With HSE06-D3//r2SCAN+rVV10, we obtain for SiMe3(OH) adsorbed on hydroxylated anatase TiO2(001), with 4.7 terminal OH per nm² (coverage 0.78 per nm², intact) (remark: not checked against measurements; the real surface's reconstruction is left out) a binding energy to the surface (negative if bound) of -1.07 eV.
Calculations on 2,2,6,6-tetramethyl-3,5-heptanedione (enol) adsorbed on β-Si3N4(0001) with 6.0 NH2 and 6.0 NH per nm² (intact molecule, surface coverage 0.67 nm^-2) with r2SCAN+rVV10 (remark: not checked against measurements) yield a binding energy to the surface (negative if bound) of -0.73 eV.
With ωB97M-V//r2SCAN+rVV10, we obtain for AlCl3 adsorbed on hydroxylated rutile SnO2(110), with 4.7 terminal OH and 4.7 bridging OH per nm² (coverage 0.78 per nm², intact) (remark: not checked against measurements; depends on the slab's thickness; counts from the monomer, though the vapour can be largely dimers; a bond of the surface opens) a binding energy to the surface (negative if bound) of -2.30 eV.
Calculations on HCHO on 1 ML H-capped Si(111) (one H atop each top Si) (intact molecule, surface coverage 0.87 nm^-2) with ωB97M-V//r2SCAN+rVV10 (remark: not checked against measurements) yield a binding energy to the surface (negative if bound) of -0.16 eV.
Calculations on atomic Br adsorbed on Si-terminated, (111)-oriented C54-TiSi2 precovered with 18.4 × 10¹⁴ Si atoms/cm² (A = 1.36 nm²) with r2SCAN+rVV10//rev-vdW-DF2 (remark: the same calculation in rev-vdW-DF2 missed its lab check on clean surfaces; the surface itself rearranges; the layer rearranges into a lower form than its reference; an adsorbed state may be short-lived; the layer is metastable) yield a ΔE_ads (negative for stable adsorption) of -3.60 eV and an E_ads − E_ads(clean surface), positive if weaker of -0.70 eV.
Calculations on SO2 adsorbed on the clean Ir(111) surface (intact molecule, surface coverage 0.98 nm^-2) with r2SCAN+rVV10 (remark: this method missed its lab check) yield a binding energy to the surface (negative if bound) of -2.07 eV.
Calculations on SF6 adsorbed on dried amorphous SiO2, with strained, exposed Si and 1.4 free OH per nm² (coverage 0.69 per nm², intact) with HSE06-D3//r2SCAN+rVV10 (remark: the same calculation in r2SCAN+rVV10 missed its lab check; one small patch, and a learned potential made the glass; the surface is metastable, as it has a lower form) yield a binding energy to the surface (negative if bound) of -0.32 eV.
With optB88-vdW//rev-vdW-DF2, we obtain for C2H2 on the (111) surface of molybdenum (remark: the same calculation in rev-vdW-DF2 missed its lab check) a ΔE_ads (negative for stable adsorption) of -3.23 eV and a formation energy w.r.t. CH4(g) + H2(g) of 1.20 eV.
Calculations on CoCp2 adsorbed on TiN(111), with a full layer of NH in the places of the next N (coverage 1.08 per nm², intact) with r2SCAN+rVV10 (remark: not checked against measurements; an idealized termination) yield a binding energy to the surface (negative if bound) of -0.60 eV.
Calculations on Ti(OMe)4 adsorbed on amorphous HfO2 with 6.7 OH per nm² (intact molecule, surface coverage 0.84 nm^-2) with RPBE-D3//r2SCAN+rVV10 (remark: not checked against measurements; one small patch, and a learned potential made the glass; counts from the monomer, though the vapour can be largely dimers; a bond of the surface opens) yield a binding energy to the surface (negative if bound) of -1.72 eV.
With vdW-DF2, we obtain for MoO2Cl2 adsorbed on bare Ru(0001) (coverage 0.99 per nm², intact) (remark: the same calculation in r2SCAN+rVV10 missed its lab check; partly dissociated, with a bond stretched by over 18%; at best metastable, as a reacted form is lower in r2SCAN+rVV10) a binding energy to the surface (negative if bound) of -1.99 eV.
With RPA@PBEsol//r2SCAN+rVV10, we obtain for AlMe2Cl on the clean, unpassivated GaAs(110) surface (intact molecule, surface coverage 0.74 nm^-2) (remark: not checked against measurements; counts from the monomer, though the vapour can be largely dimers) a binding energy to the surface (negative if bound) of -1.36 eV.
With ωB97M-V//r2SCAN+rVV10, we obtain for SiH3(NMe2) adsorbed on hydroxylated bixbyite Y2O3(111), with 3.1 bridging OH per nm² (coverage 0.52 per nm², intact) (remark: not checked against measurements) a binding energy to the surface (negative if bound) of -1.56 eV.
Calculations on the C2H2–NiSi(010) adsorption system (nickel/silicon surface termination, Miller indices in the b < a < c setting) with rev-vdW-DF2 (remark: this method missed its lab check) yield a ΔE_ads (negative for stable adsorption) of -2.76 eV and a formation energy w.r.t. CH4(g) + H2(g) of 1.74 eV.
With r2SCAN+rVV10, we obtain for CF2 adsorbed on an amorphous Si2N2O surface terminated with 1.7 NH2, 3.4 OH and 3.4 NH groups per nm² (intact molecule, surface coverage 0.85 nm^-2) (remark: not checked against measurements; one small patch, and a learned potential made the glass; the surface is metastable, as it has a lower form; at best metastable, as a reacted form is lower in r2SCAN+rVV10) a binding energy to the surface (negative if bound) of -0.86 eV.
Calculations on NH2 adsorbed on OH-terminated 4H-SiC(0001), with one OH on each top Si atom (intact molecule, surface coverage 1.02 nm^-2) with RPBE-D3//r2SCAN+rVV10 (remark: not checked against measurements; an idealized termination) yield a binding energy to the surface (negative if bound) of -0.27 eV.